Computed values

Mn2AlO6 in P-31m, (10-10) surface, 8.1 Å film
functional: r2SCAN
density of states within about 0.2 eV of the Fermi level: 0.244 states/eV per atom
spin polarisation near the Fermi level: 100 %
largest spin moment on one atom: 2.506 μB

BiCuRb2Cs3Sb in #160
functional: PBEsol
energy of formation: -0.34 eV/atom

Mg-Pd-Ga compound Mg2PdGa3 in #194, Cd at the Ga position (CdGa), 1 in every 18 substituted
functional: HSE03
density of states within about 0.4 eV of the Fermi level: 0.253 states/eV per atom

LaCoGe (lanthanum cobalt germanide) in #129, neutral Ge self-interstitial (Ge_i), 24-atom supercell, elemental reference states
functional: r2SCAN
remark: doubtful: it includes the strain energy of another functional's geometry
defect formation energy: 2.37 eV

NiRbC2N2Br in #139, neutral vacant Rb site (VRb), 28 atoms per supercell
functional: r²SCANh
calculated widest gap near the Fermi level: 1.989 eV
net spin moment of the cell: 3 μB
largest spin moment on one atom: 1.603 μB

CdGeAsP in #24
functional: r2SCAN
volume: 23.8 Å³/atom

ordered Cd0.5Zn0.5Se0.875Te0.125 in #156, In at the Cd position (InCd) (site 3 of 4), 1 in every 12 substituted
functional: LDA
remark: doubtful: it includes the strain energy of another functional's geometry
substitution energy: 0.86 eV

Nb-Mo-Al compound NbMoAl6 in #12, (010) facet, t_film = 3.9 Å
functional: r2SCAN
surface energy: 2.06 J/m2

Ti-Rh-Pt-Zn compound TiRhPtZn in #119, Mn at the Rh position (MnRh), 20% Mn-doped
functional: HISS
density of states within about 0.4 eV of the Fermi level: 0.268 states/eV per atom
spin polarisation near the Fermi level: -0.33 %
net spin moment of the cell: 3.027 μB
largest spin moment on one atom: 4.292 μB

ScPdP (scandium palladium phosphide) in #157, Ag at the Pd position (AgPd), 1 in every 9 substituted
functional: PBEsol
substitution energy: 1.40 eV

La-Zn-In compound La3ZnIn2 in #123, (110) facet, t_film = 10.6 Å
functional: HSE06
work function: 2.98 eV

(100) CdCu2SiS4 surface in #121, t_film = 8.1 Å
functional: HISS
calculated band gap: 1.70 eV
experiment: bulk CdCu2SiS4 (wurtz-stannite, Pmn21): band gap 2.45 eV (300 K, indirect)

ordered AcOBr0.75Cl0.25 in #107
functional: r2SCAN
static permittivity: 13.3

NbN (niobium nitride) in #109, (110) facet, t_film = 5.1 Å
functional: HSE06
ionization energy: 3.03 eV

Pt-Al compound Pt7Al in #225, Ge at the Al position (GeAl), 1 in every 4 substituted
functional: r2SCAN
lattice constant a: 7.848 Å
mean distance from the doped site to its 12 nearest neighbours: 2.805 Å
change in volume per atom: 0.380 %

MgFeBi2O6 in R3, Sb substituting for Bi (site 2 of 2), 1 in 8
functional: r²SCAN+rVV10
density of states within about 0.4 eV of the Fermi level: 0.095 states/eV per atom
spin polarisation near the Fermi level: 94.59 %
net spin moment of the cell: 18 μB
largest spin moment on one atom: 3.962 μB